The Ge_{Au}⁰ defect (4-fold site) in La2MnAu3Ge4 (P-4m2) (30-atom supercell) was studied in r2SCAN meta-GGA, where its avg. 1NN radial relaxation around the defect (+ outward, − inward) equals 0.003 Å and its largest displacement magnitude among host-lattice atoms equals 0.045 Å.
The V_{In}⁰ defect (next to 1 Au, 1 Cu and 6 Sn) in AuCuInSn3 (P3m1) (36-atom supercell) was studied in r2SCAN meta-GGA, where its avg. 1NN radial relaxation around the defect (+ outward, − inward) equals -0.095 Å and its largest displacement magnitude among host-lattice atoms equals 0.142 Å.
A neutral Cs-on-Rb antisite in Cs2RbInI4 (P2/m) (32-atom cell) was studied in r2SCAN meta-GGA, where its avg. 1NN radial relaxation around the defect (+ outward, − inward) equals 0.100 Å and its largest displacement magnitude among host-lattice atoms equals 0.110 Å.
The V_{Y}⁰ defect in LaYCu2 (P4/mmm) (32-atom supercell) was studied in r2SCAN meta-GGA, where its avg. 1NN radial relaxation around the defect (+ outward, − inward) equals 0.243 Å and its largest displacement magnitude among host-lattice atoms equals 0.275 Å.
Within r2SCAN meta-GGA, the Rh_{Ni}⁰ defect in Hf3Rh3Ni2B (P-62m) (27-atom supercell) is found to have an avg. 1NN radial relaxation around the defect (+ outward, − inward) of 0.046 Å and a largest displacement magnitude among host-lattice atoms of 0.060 Å.
Within r2SCAN meta-GGA, the V_{Si}⁰ defect (next to 1 Ge, 1 Nb, 4 Si and 4 W) in NbWGe2Si2 (P4mm) (24-atom supercell) is found to have an avg. 1NN radial relaxation around the defect (+ outward, − inward) of 0.004 Å and a largest displacement magnitude among host-lattice atoms of 0.299 Å.
Within r2SCAN meta-GGA, the V_{Co}⁰ defect in Ti2WCo (P4/mmm) (32-atom supercell) is found to have an avg. 1NN radial relaxation around the defect (+ outward, − inward) of -0.035 Å and a largest displacement magnitude among host-lattice atoms of 0.053 Å.
Within DFT (PBEsol), a neutral Rh vacancy (site 1 of 2) in BaRh3Ge2 (Imma) (36-atom cell) is found to have an avg. 1NN radial relaxation around the defect (+ outward, − inward) of 0.006 Å and a largest displacement magnitude among host-lattice atoms of 0.111 Å.
The Al_{Ga}⁰ defect (4-fold site) in Ba2AuGa3Al4 (P-4m2) (30-atom supercell) was studied in r2SCAN meta-GGA, where its avg. 1NN radial relaxation around the defect (+ outward, − inward) equals 0.040 Å and its largest displacement magnitude among host-lattice atoms equals 0.118 Å.
Within HSE06 hybrid DFT, the V_{Te}⁰ defect (site 3 of 3) in Pb4SnSe2Te3 (Imm2) (30-atom supercell) is found to have an avg. 1NN radial relaxation around the defect (+ outward, − inward) of -0.147 Å and a largest displacement magnitude among host-lattice atoms of 0.462 Å.
The Fe_{Pd}⁰ defect in Fe2PtPdNi4 (P4/mmm) (32-atom supercell) was studied in r2SCAN meta-GGA, where its avg. 1NN radial relaxation around the defect (+ outward, − inward) equals -0.035 Å and its largest displacement magnitude among host-lattice atoms equals 0.038 Å.
Within r2SCAN meta-GGA, the V_{Mo}⁰ defect in Nb2MoRu9 (P4/mmm) (48-atom supercell) is found to have an avg. 1NN radial relaxation around the defect (+ outward, − inward) of -0.074 Å and a largest displacement magnitude among host-lattice atoms of 0.095 Å.
The V_{N}⁰ defect (site 2 of 3) in Mg2MnGaN4 (Pmn2_1) (32-atom supercell) was studied in r2SCAN meta-GGA, where its avg. 1NN radial relaxation around the defect (+ outward, − inward) equals -0.028 Å and its largest displacement magnitude among host-lattice atoms equals 0.197 Å.
A neutral Ru-on-Al antisite (8-fold site) in Ru3CoNi2Al6 (I4/mmm) (24-atom cell) was studied in r2SCAN meta-GGA, where its avg. 1NN radial relaxation around the defect (+ outward, − inward) equals 0.033 Å and its largest displacement magnitude among host-lattice atoms equals 0.057 Å.
A neutral O vacancy (site 2 of 2) in TiBiAl2O6 (R3) (40-atom cell) was studied in r2SCAN meta-GGA, where its avg. 1NN radial relaxation around the defect (+ outward, − inward) equals 0.123 Å and its largest displacement magnitude among host-lattice atoms equals 0.409 Å.
The V_{Sr}⁰ defect (site 2 of 2) in NaSr2LaS4 (P2/m) (32-atom supercell) was studied in r2SCAN meta-GGA, where its avg. 1NN radial relaxation around the defect (+ outward, − inward) equals 0.125 Å and its largest displacement magnitude among host-lattice atoms equals 0.198 Å.
The V_{Rb}⁰ defect in ferroelectric RbH2PO4 (Fdd2) (32-atom supercell) was studied in r2SCAN meta-GGA, where its avg. 1NN radial relaxation around the defect (+ outward, − inward) equals -0.015 Å and its largest displacement magnitude among host-lattice atoms equals 0.491 Å.
The V_{Zr}⁰ defect (site 2 of 2) in Zr3Pd12In (P4/mmm) (32-atom supercell) was studied in r2SCAN meta-GGA, where its avg. 1NN radial relaxation around the defect (+ outward, − inward) equals -0.032 Å and its largest displacement magnitude among host-lattice atoms equals 0.173 Å.
Within r2SCAN meta-GGA, the V_{Zr}⁰ defect (next to 12 Co and 4 Zr) in Zr3Co8Zn (Cm) (36-atom supercell) is found to have an avg. 1NN radial relaxation around the defect (+ outward, − inward) of -0.054 Å and a largest displacement magnitude among host-lattice atoms of 0.427 Å.
A neutral Cu-on-Pt antisite in RuPt2CuAl2 (P-4m2) (24-atom cell) was studied in r2SCAN meta-GGA, where its avg. 1NN radial relaxation around the defect (+ outward, − inward) equals -0.050 Å and its largest displacement magnitude among host-lattice atoms equals 0.134 Å.
Within r2SCAN meta-GGA, the V_{Ba}⁰ defect in BaAl2Sn2 (P4/nmm) (30-atom supercell) is found to have an avg. 1NN radial relaxation around the defect (+ outward, − inward) of -0.041 Å and a largest displacement magnitude among host-lattice atoms of 0.109 Å.
Within r2SCAN meta-GGA, the Ti_{Nb}⁰ defect (next to 4 Cu, 8 Nb and 2 Ti) in TiNb2Cu (P4mm) (32-atom supercell) is found to have an avg. 1NN radial relaxation around the defect (+ outward, − inward) of -0.015 Å and a largest displacement magnitude among host-lattice atoms of 0.037 Å.
The Se_{In}⁰ defect (next to 1 Se and 5 Te) in In4Ga3Te6Se (P-1) (28-atom supercell) was studied in r2SCAN meta-GGA, where its avg. 1NN radial relaxation around the defect (+ outward, − inward) equals 0.075 Å and its largest displacement magnitude among host-lattice atoms equals 0.178 Å.
Within r2SCAN meta-GGA, the Ir_{Pd}⁰ defect in Y5Ir4Pd (P4/mmm) (40-atom supercell) is found to have an avg. 1NN radial relaxation around the defect (+ outward, − inward) of -0.024 Å and a largest displacement magnitude among host-lattice atoms of 0.044 Å.
A neutral Re-on-Mo antisite in Mo2VReTe8 (Imm2) (24-atom cell) was studied in r2SCAN+rVV10 (remark: doubtful), where its avg. 1NN radial relaxation around the defect (+ outward, − inward) equals -0.027 Å and its largest displacement magnitude among host-lattice atoms equals 0.105 Å.
The V_{Si}⁰ defect (site 2 of 3) in ordered Ge0.4Si0.6 (I-4m2) (30-atom supercell) was studied in r2SCAN meta-GGA, where its avg. 1NN radial relaxation around the defect (+ outward, − inward) equals -0.193 Å and its largest displacement magnitude among host-lattice atoms equals 0.258 Å.
The Ru_{Rh}⁰ defect in RuRh2Pt6 (C2/m) (36-atom supercell) was studied in r2SCAN meta-GGA, where its avg. 1NN radial relaxation around the defect (+ outward, − inward) equals -0.014 Å and its largest displacement magnitude among host-lattice atoms equals 0.024 Å.
Within HSE06 hybrid DFT, the v_{O}⁰ defect (site 2 of 3) in SrHfV2O8 (P-1) (36-atom supercell) is found to have an avg. 1NN radial relaxation around the defect (+ outward, − inward) of 0.341 Å and a largest displacement magnitude among host-lattice atoms of 0.497 Å.
Within DFT (PBEsol), the Te_{Hg}⁰ defect (site 3 of 3) in MgCd3Hg3Te7 (Cm) (42-atom supercell) is found to have an avg. 1NN radial relaxation around the defect (+ outward, − inward) of 0.182 Å and a largest displacement magnitude among host-lattice atoms of 0.328 Å.
Within r2SCAN meta-GGA, the Si_{Ta}⁰ defect (5-fold site) in Ta2VC2Si (I4mm) (30-atom supercell) is found to have an avg. 1NN radial relaxation around the defect (+ outward, − inward) of -0.110 Å and a largest displacement magnitude among host-lattice atoms of 0.171 Å.
The V_{Al}⁰ defect (site 2 of 3) in IrRh4Al5 (P4/mmm) (40-atom supercell) was studied in r2SCAN meta-GGA, where its avg. 1NN radial relaxation around the defect (+ outward, − inward) equals -0.020 Å and its largest displacement magnitude among host-lattice atoms equals 0.117 Å.
Within r2SCAN meta-GGA, a neutral Ba vacancy (4-fold site) in Ba5TaN4F2 (Amm2) (36-atom cell) is found to have an avg. 1NN radial relaxation around the defect (+ outward, − inward) of 0.246 Å and a largest displacement magnitude among host-lattice atoms of 0.313 Å.